1. low-density a-InGaZnO4 (ρ = 5.53 g/cm³), Ga atom (bonded to 4 O; 3.36 Å from the defect) at interstitial H (charge +1; as a hydroxyl; nearest metals Zn at 2.4 Å, Zn at 2.5 Å, Zn at 2.7 Å, In at 3.1 Å and Ga at 3.4 Å): HSE06 on r²SCAN geometries (remark: such values missed their lab check; a learned potential made the glass; includes a lasting rearrangement of the glass) ⁷¹Ga quadrupole coupling constant (C_Q) -20.2 MHz
2. amorphous mixed oxide of indium, gallium and zinc in the atomic proportions 4:2:3, Ga atom (bonded to 4 O; to 5 O without the defect; 2.82 Å from the defect) at an O vacancy holding one H (charge -1; as H on metal; the missing O was bonded to 3 In; nearest metals In at 1.7 Å, In at 2.1 Å, In at 2.3 Å, Ga at 3.0 Å and Zn at 3.1 Å): HSE06 on r²SCAN geometries (remark: such values missed their lab check; a learned potential made the glass; it may ionize in a larger cell; metals trap two of the electrons, and in HSE06 such forms are almost never as stable as charge +1; the sign means little, as η is near 1) ⁷¹Ga quadrupole coupling constant (C_Q) 12.1 MHz
3. amorphous ternary oxide containing gallium and zinc in a mole ratio of 1 to 1, Ga atom (bonded to 4 O at 1.84 to 1.87 Å), defect-free, quenched sample 1: r²SCAN (remark: such values missed their lab check; a learned potential made the glass) ⁷¹Ga quadrupole coupling constant (C_Q) 12.6 MHz, electric field gradient asymmetry parameter 0.61
4. amorphous ternary oxide containing indium and gallium in a mole ratio of 1 to 5, Ga atom (bonded to 4 O; 3.00 Å from the defect) at an O vacancy holding one H (charge -1; as H on metal; the missing O was bonded to 3 Ga; nearest metals Ga at 1.6 Å, In at 1.8 Å, Ga at 2.1 Å, Ga at 3.1 Å and Ga at 3.4 Å): HSE06 on r²SCAN geometries (remark: such values missed their lab check; a learned potential made the glass; metals trap two of the electrons, and in HSE06 such forms are almost never as stable as charge +1) ⁷¹Ga quadrupole coupling constant (C_Q) -20.5 MHz